DFT results

[SevenNet-0 (machine-learned potential)] PdNiSi2 (Pmn21), (100) surface, 3.4 Å film: surface formation energy = 1.0 J m⁻²
[r²SCAN] Al2Pt (100) surface (#140), slab thickness = 6.1 Å: surface formation energy = 1.6 J m⁻²
[PET-OMAD-S (machine-learned potential)] Ti2ZrN3 (10-10) surface (#164), slab thickness = 10.6 Å: surface formation energy = 2.9 J m⁻²
[PBE] ordered Hf0.5Zr0.5N (110) surface (#123), slab thickness = 9.1 Å: surface formation energy = 1.4 J m⁻²
[PW91] Ba2AgSb (Fm-3m), (110) surface, 11.6 Å film (remark: doubtful: it includes the strain energy of another functional's geometry): surface formation energy = 0.4 J m⁻²
[PBEsol] ordered TaAs0.5P0.5 (100) surface (#44), slab thickness = 5.0 Å: surface formation energy = 2.7 J m⁻²
[rigid-ion Morse (force field)] ordered Sn0.5Ge0.5O2 (110) surface (#109), slab thickness = 6.9 Å: surface formation energy = 2.0 J m⁻²
[PBEsol] AgAu2 (11-20) surface (#164), slab thickness = 4.3 Å: surface formation energy = 1.3 J m⁻²
[r²SCAN] CoMgO2 (100) surface (#31), slab thickness = 8.2 Å (remark: not the ground state; doubtful: it includes the strain energy of another functional's geometry): surface formation energy = 1.3 J m⁻²
[revPBE] InMg5 (10-10) surface (#189), slab thickness = 4.8 Å (remark: doubtful: it includes the strain energy of another functional's geometry): surface formation energy = 0.8 J m⁻²
[PBEsol] Co2Rh (001) surface (#71), slab thickness = 15.4 Å: surface formation energy = 2.7 J m⁻²
[optB88-vdW] ordered Hf0.5Ti0.5Si2 (110) surface (#22), slab thickness = 6.3 Å (remark: doubtful: it includes the strain energy of another functional's geometry): surface formation energy = 2.3 J m⁻²
[r2SCAN+D3(BJ)-ATM] Sn4CuPd3 (10-10) surface (#164), slab thickness = 10.7 Å: surface formation energy = 1.2 J m⁻²
[r2SCAN+D3(BJ)] Al3PAs2 (11-20) surface (#156), slab thickness = 7.9 Å (remark: doubtful: it includes the strain energy of another functional's geometry): surface formation energy = 1.0 J m⁻²
[SevenNet-0 (machine-learned potential)] 1T-NiTe2 (P-3m1), (11-20) surface, 5.8 Å film: surface formation energy = 0.4 J m⁻²
[PBE] C40 NbSi2 (P6222), (0001) surface, 10.9 Å film (remark: doubtful: it includes the strain energy of another functional's geometry): surface formation energy = 2.3 J m⁻²
[PBEsol] hcp Ag (0001) surface, slab thickness = 11.8 Å: surface formation energy = 1.0 J m⁻²; vs measured: Ag (Fm-3m): mean surface energy = 1.14 J/m²
[revPBE] hcp Tc (0001) surface (#194), slab thickness = 4.4 Å (remark: doubtful: it includes the strain energy of another functional's geometry): surface formation energy = 2.1 J m⁻²
[PET-OMAD-S (machine-learned potential)] ordered PtGe0.5Si0.5 (010) surface (#26), slab thickness = 6.1 Å: surface formation energy = 1.8 J m⁻²
[optB88-vdW] RhNb (110) surface (#123), slab thickness = 10.0 Å (remark: doubtful: it includes the strain energy of another functional's geometry): surface formation energy = 2.6 J m⁻²
[PBE] NbTe4 (110) surface (#124), slab thickness = 18.4 Å (remark: doubtful: it includes the strain energy of another functional's geometry): surface formation energy = 0.2 J m⁻²
[PBE] IrTiO4 (010) surface (#65), slab thickness = 6.5 Å (remark: doubtful: it includes the strain energy of another functional's geometry): surface formation energy = 0.8 J m⁻²
[PET-OMat-S (machine-learned potential)] ordered AlP0.5As0.5 (11-20) surface (#160), slab thickness = 15.8 Å: surface formation energy = 0.8 J m⁻²
[PET-MAD-S 1.6 (machine-learned potential)] Si2C (100) surface (#44), slab thickness = 4.8 Å: surface formation energy = 1.9 J m⁻²
[PET-MAD-S 1.6 (machine-learned potential)] rocksalt ZrN (001) surface, slab thickness = 20.5 Å: surface formation energy = 1.4 J m⁻²
[PBEsol] WNb (010) surface (#67), slab thickness = 4.6 Å (remark: doubtful: it includes the strain energy of another functional's geometry): surface formation energy = 3.0 J m⁻²
[PBEsol] L11 PtCo (11-20) surface (#166), slab thickness = 6.7 Å: surface formation energy = 2.4 J m⁻²
[PET-OMat-S+D3(BJ) (machine-learned potential)] SrCaH4 (Pmn21), (100) surface, 9.3 Å film: surface formation energy = 0.8 J m⁻²
[LDA (VWN)] Ta2CuAl (Pmmm), (110) surface, 9.3 Å film (remark: doubtful: it includes the strain energy of another functional's geometry): surface formation energy = 2.4 J m⁻²
[PBEsol] ordered W0.5Mo0.5N (100) surface (#25), slab thickness = 4.3 Å: surface formation energy = 2.3 J m⁻²
[PBE+D3(BJ)] AlGa2As2Sb (11-20) surface (#156), slab thickness = 4.2 Å (remark: doubtful: it includes the strain energy of another functional's geometry): surface formation energy = 0.6 J m⁻²
[r²SCAN] CdBiS2Br (C2/m), (110) surface, 7.8 Å film (remark: doubtful: it includes the strain energy of another functional's geometry): surface formation energy = 0.3 J m⁻²